First-principles data

We ran r2SCAN meta-GGA on In/InP(001) and found that its interfacial energy γ is 0.388 J m-2.
When orthorhombic Ba₂PdF₆(100)/tetragonal PrOCl(001) is calculated with r2SCAN+rVV10, the ideal work of separation is 1.02 J m-2, the minimum distance across the interface d_min is 2.41 Å and the interface dipole Δ is -1.44 eV.
When cubic ZrO₂(110)/tetragonal CuGaS₂(110) is calculated with r2SCAN+rVV10, the ideal work of separation is 1.52 J m-2, the minimum distance across the interface d_min is 1.87 Å and the interface dipole Δ is -2.10 eV.
When cubic CdS(110)/hexagonal YCuO₂(11-22), lattice match 2 is calculated with r2SCAN+rVV10, the ideal work of separation is 0.925 J m-2, the minimum distance across the interface d_min is 2.14 Å and the interface dipole Δ is 0.619 eV.